Al0.933Sc0.067N in P63mc, random alloy by r2SCAN -> energy of mixing 31.2 meV/atom, mixing enthalpy interaction parameter 1.003 eV per shared site, mass density 3.29 g/cc, deviation from Vegard's law, (V − V_Vegard)/V_Vegard 0.3 %
CuAl0.233Rh0.767O2 in R-3m, random alloy by r2SCAN -> energy of mixing 2.3 meV/atom, mixing enthalpy interaction parameter 0.052 eV per shared site, mass density 6.66 g/cc, deviation from Vegard's law, (V − V_Vegard)/V_Vegard 0.0 %
ScNiPdSn in Fm-3m, cubic, randomly substituted solid solution by r2SCAN -> energy of mixing 20.7 meV/atom, mixing enthalpy interaction parameter 0.166 eV per shared site, mass density 8.38 g/cc, deviation from Vegard's law, (V − V_Vegard)/V_Vegard 0.6 %
In1.75Ga5.25Te10 in R32, rhombohedral, randomly substituted solid solution by r2SCAN+rVV10 -> energy of mixing 4.1 meV/atom, mixing enthalpy interaction parameter 0.053 eV per shared site, mass density 5.50 g/cc, deviation from Vegard's law, (V − V_Vegard)/V_Vegard 0.3 %
GdHoTi2O7 in Fd-3m, cubic, randomly substituted solid solution by r2SCAN (remark: The cell didn't keep the structure that is given, since the atoms of one kind of site moved 0.10 Å together, so its values are those of a distorted form) -> energy of mixing 0.5 meV/atom, mixing enthalpy interaction parameter 0.011 eV per shared site, net spin magnetic moment excluding Ho 4f moments 0.00 μB per atom, mass density 6.79 g/cc, deviation from Vegard's law, (V − V_Vegard)/V_Vegard 0.2 %
ScPt0.476Ni0.524Sn in P-62m, random alloy by r2SCAN -> energy of mixing -0.9 meV/atom, mixing enthalpy interaction parameter -0.011 eV per shared site, mass density 8.60 g/cc, deviation from Vegard's law, (V − V_Vegard)/V_Vegard 0.1 %
Al0.5In1.5O3 in R-3c, rhombohedral, randomly substituted solid solution by r2SCAN -> energy of mixing 69.8 meV/atom, mixing enthalpy interaction parameter 0.930 eV per shared site, mass density 6.64 g/cc, deviation from Vegard's law, (V − V_Vegard)/V_Vegard 0.9 %
AlN0.073Sb0.927 in F-43m, cubic, randomly substituted solid solution by r2SCAN+rVV10 -> energy of mixing 106.0 meV/atom, mixing enthalpy interaction parameter 3.142 eV per shared site, mass density 4.31 g/cc, deviation from Vegard's law, (V − V_Vegard)/V_Vegard -0.8 %
Fe0.75Ni2.25Ge in Pm-3m, cubic, randomly substituted solid solution by r2SCAN -> energy of mixing 41.6 meV/atom, mixing enthalpy interaction parameter 0.296 eV per shared site, net spin moment ms 0.49 μB per atom, mass density 9.00 g/cc, deviation from Vegard's law, (V − V_Vegard)/V_Vegard 0.4 %
Cd0.114Hg0.886Te in F-43m, cubic, randomly substituted solid solution by r2SCAN+rVV10 -> energy of mixing 1.5 meV/atom, mixing enthalpy interaction parameter 0.030 eV per shared site, mass density 7.61 g/cc, deviation from Vegard's law, (V − V_Vegard)/V_Vegard 0.0 %
Al3.75Ir0.25C3 in R-3m, random alloy by r2SCAN -> energy of mixing 62.9 meV/atom, mixing enthalpy interaction parameter 1.878 eV per shared site, net spin moment ms 0.00 μB per atom, mass density 3.79 g/cc, deviation from Vegard's law, (V − V_Vegard)/V_Vegard 0.6 %
SrGaAl3O7 in C2/c, monoclinic, randomly substituted solid solution by r2SCAN -> energy of mixing 2.4 meV/atom, mixing enthalpy interaction parameter 0.038 eV per shared site, mass density 3.63 g/cc, deviation from Vegard's law, (V − V_Vegard)/V_Vegard 0.0 %
Sr1.875Ca1.125SiO in Pnma, random alloy by r2SCAN+rVV10 -> energy of mixing 19.6 meV/atom, mixing enthalpy interaction parameter 0.140 eV per shared site, mass density 3.58 g/cc, deviation from Vegard's law, (V − V_Vegard)/V_Vegard 0.3 %
CdSnP1.25As0.75 in I-42d, tetragonal, randomly substituted solid solution by r2SCAN+rVV10 -> energy of mixing 3.1 meV/atom, mixing enthalpy interaction parameter 0.027 eV per shared site, mass density 5.17 g/cc, deviation from Vegard's law, (V − V_Vegard)/V_Vegard -0.1 %
Zn0.067Pb0.933Te in Fm-3m, cubic, randomly substituted solid solution by r2SCAN+rVV10 (remark: The cell didn't keep the structure that is given, since its atoms moved up to 1.3 Å from their sites, so its values are those of a distorted form) -> energy of mixing 7.7 meV/atom, mixing enthalpy interaction parameter 0.248 eV per shared site, mass density 7.92 g/cc, deviation from Vegard's law, (V − V_Vegard)/V_Vegard 2.3 %
SrY1.25Gd0.75O4 in Pnma, orthorhombic, randomly substituted solid solution by r2SCAN -> energy of mixing 1.1 meV/atom, mixing enthalpy interaction parameter 0.017 eV per shared site, net spin moment ms 0.00 μB per atom, mass density 6.09 g/cc, deviation from Vegard's law, (V − V_Vegard)/V_Vegard 0.0 %
WS1.872O0.128 in R3m, random alloy by r2SCAN+rVV10 -> energy of mixing 15.5 meV/atom, mixing enthalpy interaction parameter 0.389 eV per shared site, mass density 7.62 g/cc, deviation from Vegard's law, (V − V_Vegard)/V_Vegard 1.4 %
Zr0.257Hf0.743S2 in P-3m1, trigonal, randomly substituted solid solution by r2SCAN+rVV10 -> energy of mixing 0.4 meV/atom, mixing enthalpy interaction parameter 0.007 eV per shared site, mass density 5.42 g/cc, deviation from Vegard's law, (V − V_Vegard)/V_Vegard 0.0 %
Ni0.767Fe0.233B in Cmcm, orthorhombic, randomly substituted solid solution by r2SCAN -> energy of mixing 3.9 meV/atom, mixing enthalpy interaction parameter 0.043 eV per shared site, net spin moment ms 0.17 μB per atom, mass density 7.22 g/cc, deviation from Vegard's law, (V − V_Vegard)/V_Vegard -0.3 %
YAl0.25V0.75O3 in Pnma, orthorhombic, randomly substituted solid solution by r2SCAN+U -> energy of mixing 7.6 meV/atom, mixing enthalpy interaction parameter 0.204 eV per shared site, net spin moment ms 0.30 μB per atom, mass density 5.48 g/cc, deviation from Vegard's law, (V − V_Vegard)/V_Vegard 0.2 %
YMg0.5Au0.5 in Pm-3m, random alloy by r2SCAN -> energy of mixing 5.8 meV/atom, mixing enthalpy interaction parameter 0.046 eV per shared site, mass density 6.63 g/cc, deviation from Vegard's law, (V − V_Vegard)/V_Vegard -1.4 %
Mn0.833Ni2.167V2O8 in Cmce, orthorhombic, randomly substituted solid solution by r2SCAN+U -> energy of mixing 3.8 meV/atom, mixing enthalpy interaction parameter 0.082 eV per shared site, mass density 4.68 g/cc, deviation from Vegard's law, (V − V_Vegard)/V_Vegard -0.2 %
SnSe0.1S0.9 in Pnma, orthorhombic, randomly substituted solid solution by r2SCAN+rVV10 -> energy of mixing 1.7 meV/atom, mixing enthalpy interaction parameter 0.038 eV per shared site, mass density 5.19 g/cc, deviation from Vegard's law, (V − V_Vegard)/V_Vegard 0.2 %
CaSc1.5V0.5O4 in P21/c, monoclinic, randomly substituted solid solution by r2SCAN+U -> energy of mixing 8.2 meV/atom, mixing enthalpy interaction parameter 0.154 eV per shared site, mass density 4.08 g/cc, deviation from Vegard's law, (V − V_Vegard)/V_Vegard 0.1 %
Rh0.75Mn0.25Sn2 in I4/mcm, tetragonal, randomly substituted solid solution by r2SCAN -> energy of mixing 4.5 meV/atom, mixing enthalpy interaction parameter 0.072 eV per shared site, mass density 9.07 g/cc, deviation from Vegard's law, (V − V_Vegard)/V_Vegard -0.1 %
Ni2Si0.75Ge0.25O4 in Fd-3m, cubic, randomly substituted solid solution by r2SCAN+U -> energy of mixing 1.4 meV/atom, mixing enthalpy interaction parameter 0.052 eV per shared site, net spin moment ms 0.00 μB per atom, mass density 5.51 g/cc, deviation from Vegard's law, (V − V_Vegard)/V_Vegard 0.0 %
Ti0.5Hf0.5N in Fm-3m, cubic, randomly substituted solid solution by r2SCAN -> energy of mixing 20.7 meV/atom, mixing enthalpy interaction parameter 0.165 eV per shared site, mass density 9.92 g/cc, deviation from Vegard's law, (V − V_Vegard)/V_Vegard 1.4 %
Si0.745Ge0.255 in Fd-3m, random alloy by r2SCAN -> energy of mixing 6.7 meV/atom, mixing enthalpy interaction parameter 0.035 eV per shared site, mass density 3.16 g/cc, deviation from Vegard's law, (V − V_Vegard)/V_Vegard -0.4 %
Sn0.111Ge0.889 in Fd-3m, cubic, randomly substituted solid solution by r2SCAN -> energy of mixing 25.3 meV/atom, mixing enthalpy interaction parameter 0.256 eV per shared site, mass density 5.36 g/cc, deviation from Vegard's law, (V − V_Vegard)/V_Vegard 0.3 %
LaSc0.25V0.75O3 in P21/c, monoclinic, randomly substituted solid solution by r2SCAN+U -> energy of mixing 5.4 meV/atom, mixing enthalpy interaction parameter 0.145 eV per shared site, mass density 6.30 g/cc, deviation from Vegard's law, (V − V_Vegard)/V_Vegard 0.2 %
Hf0.733Np0.267N in Fm-3m, random alloy by r2SCAN -> energy of mixing -4.0 meV/atom, mixing enthalpy interaction parameter -0.041 eV per shared site, net spin moment ms 0.43 μB per atom, mass density 13.92 g/cc, deviation from Vegard's law, (V − V_Vegard)/V_Vegard -0.7 %
Cu1.5Ag0.5ZnSiS4 in Pc, monoclinic, randomly substituted solid solution by r2SCAN -> energy of mixing 9.2 meV/atom, mixing enthalpy interaction parameter 0.196 eV per shared site, mass density 4.13 g/cc, deviation from Vegard's law, (V − V_Vegard)/V_Vegard -0.1 %